[DFT-PBE] c-BN, uniaxial strain ε = +1.2% along [110]: total (electronic + ionic) dielectric constant = 7 [expt.: unstrained BN (cubic, F-43m): static permittivity = 7.1 (300 K, IR reflectivity)]
[PBE+D3] monoclinic potassium gold sulfide (KAu3S2) [C2/m, no. 12], -2.25% (001) biaxial strain, out-of-plane dimension fixed: electron band mass = 0.40 mₑ
[HSE06@PBE] rhombohedral B6P [R-3m, no. 166]: calculated band gap = 3.2 eV [expt.: band gap = 3.4 eV (rhombohedral, 298 K, indirect)]
[DFT-PBE] monoclinic magnesium zinc oxide (MgZn5O6) [Cm, no. 8], uniaxial strain ε = +1.2% along [100]: longest Mg–X distance (X = first-shell neighbor) = 1.999 Å, average lateral strain = -0.413 %
[SevenNet-0 (machine-learned potential)] rhombohedral Sn3Ge3N8 [R3, no. 146]: formation energy = 0.2 eV per atom
[DFT-PBEsol] orthorhombic intermetallic Ta2Mo2Co11Ni [Amm2, no. 38]: near-Fermi-level density of states (DOS, window half-width ≈ 0.4 eV) = 0.907 states/eV per atom, spin polarisation near the Fermi level = -6.98 %, largest on-site spin moment = 0.336 Bohr magnetons
[PET-MAD-S 1.6 (machine-learned potential)] cubic intermetallic AuScZn2 [Fm-3m, no. 225]: frequency of the lowest Γ-point optical mode (negative values denote imaginary frequencies) = 113.9 cm⁻¹
[DFT-PBEsol] InAlO3 [R-3c]: bulk modulus = 197 GPa
[mBJ] monoclinic Rb2Au2I5Cl [Cm, no. 8]: electron band mass = 0.24 mₑ
[DFT-PBEsol] trigonal intermetallic Cu2GaAl2 [P3m1, no. 156], pressure: 4 GPa: average volume per atom = 14 A^3/atom
[DFT-r2SCAN] Li2PtCd [F-43m]: elastic stiffness c44 = 36.10 GPa, Poisson's ratio (Hill) = 0.410
[DFT-PBE] tetragonal ScY2O4Cl [P4/mmm, no. 123]: ρ_calc = 4.138 g/cm^3, average nearest-neighbor distance = 2.325 Å, length of lattice vector a = 3.826 Å, lattice parameter c = 8.832 Å, average Sc-site bond length (8 nearest neighbors) = 2.308 Å
[MACE-MPA-0 (machine-learned potential)] tetragonal zirconium tin telluride (ZrSnTe) [P4/nmm, no. 129]: average volume per atom = 24 A^3/atom
[r²SCAN+rVV10] Nb2Mo2Se5S [Pm]: near-Fermi-level density of states (DOS, window half-width ≈ 0.2 eV) = 0.393 states/eV per atom
[GFN1-xTB (tight binding)] 2H-SiC [P63mc], -2% uniaxial strain along [1-100]: calculated smallest valence-to-conduction band gap at the same k-point = 4.136 eV [expt.: unstrained SiC (cubic, F-43m): smallest direct gap = 6.0 eV (300 K)]
[DFT-PBEsol] Ta2O5 [Cmmm], +0.75% uniaxial strain along [010]: m_h* (harmonic average over directions) = 2.151 mₑ, energy relative to the unstrained structure = 0.597 meV atom⁻¹, uniaxial stress (+ tensile, − compressive) = 2.010 GPa